DFT results

| compound | space group | method | remark | result |
|---|---|---|---|---|
| Sr2SCl2 | P-3m1 | PET-OMAD-S+D3(BJ) (machine-learned potential) | - | elastic constant C44 32.54 GPa; Poisson's ratio (Hill average) 0.317 |
| LiMgPtSn intermetallic | F-43m | PBEsol | - | elastic constant C44 76.35 GPa; Poisson's ratio (Hill average) 0.298; longitudinal speed of sound in a polycrystal 4.275 km/s; transverse speed of sound in a polycrystal 2.293 km/s; elastic Debye temperature 299.5 K |
| Hg8Se3Te5 | P3m1 | PBEsol | - | elastic constant C44 11.31 GPa; Poisson's ratio (Hill average) 0.364; longitudinal speed of sound in a polycrystal 2.792 km/s; transverse speed of sound in a polycrystal 1.291 km/s; elastic Debye temperature 135.9 K |
| calcium zinc platinum germanide CaZnPtGe2 | I-4m2 | PET-OMAD-S (machine-learned potential) | doubtful: the cell is unstable against strain in DFT | elastic constant C44 31.31 GPa; Poisson's ratio (Hill average) 0.352 |
| Mg2Cd3S5 | I-4m2 | PET-OMAD-S (machine-learned potential) | - | elastic constant C44 24.77 GPa; Poisson's ratio (Hill average) 0.368; longitudinal speed of sound in a polycrystal 4.604 km/s; transverse speed of sound in a polycrystal 2.103 km/s; elastic Debye temperature 245.3 K |
| SrCa3Ga2 intermetallic | P4mm | PET-MAD-S 1.6 (machine-learned potential) | - | elastic constant C44 18.94 GPa; Poisson's ratio (Hill average) 0.211; longitudinal speed of sound in a polycrystal 3.973 km/s; transverse speed of sound in a polycrystal 2.403 km/s; elastic Debye temperature 249.2 K |
| In5As2Sb3 | R3m | PET-OMAD-S (machine-learned potential) | - | elastic constant C44 18.77 GPa; Poisson's ratio (Hill average) 0.299; Vickers hardness (empirical estimate) 3.189 GPa; longitudinal speed of sound in a polycrystal 3.609 km/s; transverse speed of sound in a polycrystal 1.934 km/s; elastic Debye temperature 202.5 K |
| cadmium germanide Cd2Ge | Fm-3m | PBEsol | - | elastic constant C44 12.46 GPa; Poisson's ratio (Hill average) 0.407; longitudinal speed of sound in a polycrystal 3.129 km/s; transverse speed of sound in a polycrystal 1.236 km/s; elastic Debye temperature 147.4 K |